With r2SCAN+rVV10, we obtain for vacancy-ordered double perovskite Rb2PtBr6 [Fm-3m, #225] an energy above the convex hull of 0.0 meV/atom, a cohesive energy Ec of 3.04 eV per atom, a density ρ of 5.07 g/cm3 and an E_form (SOC) of -1.185 eV per atom.
Calculations on Y4P3Se [I4/mmm] with DFT (r2SCAN) yield an ωp of 3.93 eV, a root mean square (RMS) electron velocity on the Fermi surface of 8.29 ×10⁵ m/s, an electrical resistivity times electron MFP of 26.5 ×10⁻¹⁶ Ω m², a min. plasma freq. of 3.76 eV, a maximum plasma frequency of 4.01 eV and a figure of merit ρλ along the optimal transport axis of 25.4 ×10⁻¹⁶ Ω m².
Calculations on Nb5Ge2Sb [I4/mcm, #140] with DFT (r2SCAN) yield an average net Bader charge per Nb atom of 0.72 e, an average net Bader charge per Ge atom of -1.16 e and an average net Bader charge per Sb atom of -1.28 e.
With DFT (r2SCAN), we obtain for Hf4Au2CN [P-3m1, #164] a DOS at EF with SOC of 0.53 per eV per atom.
With hybrid DFT (HSE06), we obtain for K5AgI4 [I4/mmm, #139] a computed VBM–CBM gap of 2.07 eV.
Calculations on VRuAs [Pnma, #62] with hybrid DFT (HSE06) yield a computed VBM–CBM gap of 0.00 eV.
Calculations on ZrTiFe4 [F-43m] with DFT (r2SCAN) yield an ωp of 3.92 eV, a root mean square (RMS) electron velocity on the Fermi surface of 3.48 ×10⁵ m/s, an electrical resistivity times electron MFP of 12.0 ×10⁻¹⁶ Ω m² and a spin polarization P of the electric current of 17 %.
Calculations on RbGdSe2 [R-3m, #166] with r2SCAN+rVV10 yield a maximum sphere-projected spin moment of 6.99 μB.